Task: estimate the rev-vdW-DF2 result for (CH3)3CNH2 adsorbed on Al-terminated Al3Ta(110) precovered with 17.2 Al per nm² (1.4 nm² cell) (remark: this method missed its lab check on clean surfaces).
Answer: adsorption energy (negative if bound) -0.98 eV and change in adsorption energy from the clean surface (positive if weaker) 0.19 eV

Q: What does optB88-vdW//rev-vdW-DF2 give for adsorbed CH$_3$C(CH$_2$)CH$_3$ on Ni(111) (remark: the same calculation in rev-vdW-DF2 missed its lab check)?
A: The adsorption energy (negative if bound) is -1.06 eV and the formation energy (against CH4(g) and H2(g)) is 2.21 eV.

Q: What does RPBE//rev-vdW-DF2 give for Cu(Me-amd) adsorbed on Al-terminated θ-CuAl2(001) precovered with 2.2 Me-amd per nm² (1.83 nm² cell, Me-amd: N,N'-dimethylacetamidinate) (remark: the same calculation in rev-vdW-DF2 missed its lab check on clean surfaces; the surface itself rearranges; it may split as it lands; the layer has a lower arrangement that the search missed)?
A: The adsorption energy (negative if bound) is -1.99 eV.

Q: What does r2SCAN+rVV10 give for WCl$_5$* on rutile TiO$_2$(110) fluorinated with 5.2 on-top and 5.2 bridging F per nm² (coverage 0.87 per nm², intact) (remark: not checked against measurements; a self-trapped state could be lower; the gap nearly closes, so it's sensitive to the cell and method; depends on the slab's thickness; the surface is metastable, as it has a lower form)?
A: The adsorption energy (negative if bound) is -1.24 eV.

Q: What does RPBE//rev-vdW-DF2 give for Al(iPr-amd)I2 adsorbed on Al/Cu-terminated η2-CuAl(001) (axes b < c < a) (iPr-amd: N,N'-diisopropylacetamidinate) (remark: the same calculation in rev-vdW-DF2 missed its lab check; some starts fell apart, so it may be short-lived)?
A: The adsorption energy (negative if bound) is 0.07 eV and the formation energy (against Al(s), CH4(g), NH3(g), HI(g) and H2(g)) is 5.26 eV.

Task: estimate the r2SCAN+rVV10//rev-vdW-DF2 result for RhCl3 adsorbed on the C2H5-precovered (4.9 nm⁻²), Al/Rh-terminated RhAl(110) surface (slab cell with a surface area of 1.01 nm²) (remark: the same calculation in rev-vdW-DF2 missed its lab check on clean surfaces).
Answer: adsorption energy (negative if bound) -3.57 eV

Task: estimate the ωB97M-V//r2SCAN+rVV10 result for GaMe3 adsorbed on hydroxylated monoclinic ZrO2(-111), with 2.3 terminal OH, 2.3 bridging OH and 2.3 H2O per nm² (coverage 0.75 per nm², intact) (remark: not checked against measurements; a bond of the surface opens).
Answer: adsorption energy (negative if bound) -1.10 eV

Q: What does rev-vdW-DF2//r2SCAN+rVV10 give for BCl$_3$/β-Si$_3$N$_4$(0001) with 6.0 nm⁻² Si–H and 6.0 nm⁻² NH (coverage 0.67 per nm², intact) (remark: not checked against measurements)?
A: The adsorption energy (negative if bound) is -0.52 eV.

Q: What does optB88-vdW//rev-vdW-DF2 give for adsorbed Rh(CH$_2$CHCH$_2$)$_3$ on Rh(100) (remark: the same calculation in rev-vdW-DF2 missed its lab check; a bond is so stretched that an adsorbate may be little more than its pieces)?
A: The adsorption energy (negative if bound) is -4.09 eV and the formation energy (against Rh(s), CH4(g) and H2(g)) is 6.27 eV.

Task: estimate the rev-vdW-DF2 result for MoO2F2 adsorbed on Mo(110) precovered with 10.7 Si per nm² (1.12 nm² cell) (remark: this method missed its lab check on clean surfaces; the surface itself rearranges; an adsorbed state may be short-lived).
Answer: adsorption energy (negative if bound) -2.18 eV

Q: What does ωB97M-V//r2SCAN+rVV10 give for SiMe3F adsorbed on bare monoclinic HfO2(-111) (coverage 0.76 per nm², intact) (remark: not checked against measurements; at best metastable, as a reacted form is lower in r2SCAN+rVV10)?
A: The adsorption energy (negative if bound) is -1.16 eV.

Q: What does RPBE//rev-vdW-DF2 give for Hacac on Ir(100) (Hacac: acetylacetone (enol)) (remark: the same calculation in rev-vdW-DF2 missed its lab check)?
A: The adsorption energy (negative if bound) is -0.37 eV and the formation energy (against CH4(g), H2O(g) and H2(g)) is 5.74 eV.

Task: estimate the r2SCAN+rVV10 result for HNMe2 adsorbed on α-cristobalite SiO2(101) with 4.9 NH2 per nm² (coverage 0.61 per nm², intact) (remark: not checked against measurements; the surface is metastable, as it has a lower form).
Answer: adsorption energy (negative if bound) -0.53 eV

Task: estimate the r2SCAN+rVV10//rev-vdW-DF2 result for the adsorbate cyclo[C(CCH$_2$)CHCHCHCH] on a CoSi$_2$(110) slab with Co and Si both in the terminating layer (remark: the same calculation in rev-vdW-DF2 missed its lab check).
Answer: adsorption energy (negative if bound) -3.40 eV and formation energy (against CH4(g) and H2(g)) 8.01 eV

Task: estimate the RPBE-D3//r2SCAN+rVV10 result for SiMe2(NMe2)2 adsorbed on bare GaAs(110) (coverage 0.74 per nm², intact) (remark: the same calculation in r2SCAN+rVV10 missed its lab check).
Answer: adsorption energy (negative if bound) -0.82 eV

Task: estimate the RPBE//rev-vdW-DF2 result for SiH$_3$Cl on the Ni/Si-terminated (111) surface of NiSi at an initial Cl coverage of 6.9 atoms nm⁻² (1.16 nm² cell) (remark: the same calculation in rev-vdW-DF2 missed its lab check on clean surfaces).
Answer: adsorption energy (negative if bound) 0.18 eV and change in adsorption energy from the clean surface (positive if weaker) 0.00 eV